Computed values

Calculations on C$_{26}$H$_{20}$N$_{4}$O$_{18}$Tb$_{2}$ (No. 2) with r2SCAN+rVV10 yield a Bader partial charge averaged over N sites of -0.72 e, a Bader partial charge averaged over H sites of 0.24 e, a Bader partial charge averaged over Tb sites of 2.33 e, a Bader partial charge averaged over C sites of 0.55 e and a Bader partial charge averaged over O sites of -1.15 e.

With r2SCAN+U, we obtain for MgFeGaO$_{4}$ (No. 74) a Bader partial charge averaged over Mg sites of 1.75 e, a Bader partial charge averaged over Fe sites of 1.93 e, a Bader partial charge averaged over Ga sites of 1.99 e and a Bader partial charge averaged over O sites of -1.42 e.

Calculations on LaPtAlGe$_{2}$ (No. 107) with r2SCAN yield a Bader partial charge averaged over La sites of 1.59 e, a Bader partial charge averaged over Pt sites of -1.74 e, a Bader partial charge averaged over Al sites of 1.44 e and a Bader partial charge averaged over Ge sites of -0.64 e.

With r2SCAN, we obtain for AlSiP3 (Pnma) a Bader partial charge averaged over Al sites of 2.17 e, a Bader partial charge averaged over Si sites of 2.08 e and a Bader partial charge averaged over P sites of -1.42 e.

With r2SCAN+rVV10, we obtain for La$_{2}$CuGaSe$_{5}$ (No. 36) a Bader partial charge averaged over La sites of 1.83 e, a Bader partial charge averaged over Cu sites of 0.36 e, a Bader partial charge averaged over Ga sites of 1.07 e and a Bader partial charge averaged over Se sites of -1.02 e.

With r2SCAN+rVV10, we obtain for GeTeCl (No. 2) a Bader partial charge averaged over Ge sites of 0.69 e, a Bader partial charge averaged over Te sites of -0.06 e and a Bader partial charge averaged over Cl sites of -0.63 e.

Calculations on MgTi$_{2}$O$_{2}$(PO$_{4}$)$_{2}$ (No. 14) with r2SCAN yield a Bader partial charge averaged over Mg sites of 1.78 e, a Bader partial charge averaged over Ti sites of 2.38 e, a Bader partial charge averaged over P sites of 3.91 e and a Bader partial charge averaged over O sites of -1.44 e.

With r2SCAN, we obtain for Y$_{2}$RuGa$_{2}$ (No. 12) a Bader partial charge averaged over Y sites of 1.59 e, a Bader partial charge averaged over Ru sites of -1.35 e and a Bader partial charge averaged over Ga sites of -0.92 e.

Calculations on Ca$_{4}$Pd$_{2}$Zn$_{3}$ (No. 12) with r2SCAN yield a Bader partial charge averaged over Ca sites of 1.26 e, a Bader partial charge averaged over Pd sites of -1.47 e and a Bader partial charge averaged over Zn sites of -0.70 e.

With r2SCAN, we obtain for Y2CuAgGa2 (P3m1) a Bader partial charge averaged over Y sites of 1.68 e, a Bader partial charge averaged over Cu sites of -0.80 e, a Bader partial charge averaged over Ag sites of -1.03 e and a Bader partial charge averaged over Ga sites of -0.77 e.

With r2SCAN, we obtain for Y$_{4}$MgAg$_{2}$Au (No. 166) a Bader partial charge averaged over Y sites of 1.51 e, a Bader partial charge averaged over Mg sites of 0.32 e, a Bader partial charge averaged over Ag sites of -2.07 e and a Bader partial charge averaged over Au sites of -2.20 e.

With r2SCAN, we obtain for Ba$_{3}$CaF$_{8}$ (No. 139) a Bader partial charge averaged over Ba sites of 1.71 e, a Bader partial charge averaged over Ca sites of 1.72 e and a Bader partial charge averaged over F sites of -0.86 e.

Calculations on ZnGeN$_{2}$ (No. 14) with r2SCAN yield a Bader partial charge averaged over Zn sites of 1.15 e, a Bader partial charge averaged over Ge sites of 2.06 e and a Bader partial charge averaged over N sites of -1.60 e.

With r2SCAN+rVV10, we obtain for AsTe (Fm-3m) a Bader partial charge averaged over As sites of -0.07 e and a Bader partial charge averaged over Te sites of 0.07 e.

With r2SCAN+rVV10, we obtain for La8P3Se4S (R-3m) a Bader partial charge averaged over La sites of 1.61 e, a Bader partial charge averaged over P sites of -1.88 e, a Bader partial charge averaged over Se sites of -1.44 e and a Bader partial charge averaged over S sites of -1.54 e.

Calculations on Ti$_{4}$W$_{2}$C$_{3}$As$_{3}$ (No. 15) with r2SCAN yield a Bader partial charge averaged over Ti sites of 1.58 e, a Bader partial charge averaged over W sites of 1.25 e, a Bader partial charge averaged over C sites of -1.85 e and a Bader partial charge averaged over As sites of -1.09 e.